| formula | system | theory | remark | log10 of the equilibrium fractional coverage of the molecular (non-dissociated) precursor state at 250 °C, ignoring its reactions |
|---|---|---|---|---|
| amorphous HfO2 with 6.7 OH per nm² | Hf(NO3)4 adsorbed on a full inhibitor layer of butanethiol (bound by BuSH + OH* → C4H9S* + H2O; 3.3 per nm²), less one molecule per cell,, 1.19 nm² cell, gas at 10 Pa | transition-state theory on r2SCAN+rVV10 | not checked against measurements; one patch of a glass that a learned potential made; with estimated vibrations | -0.1 |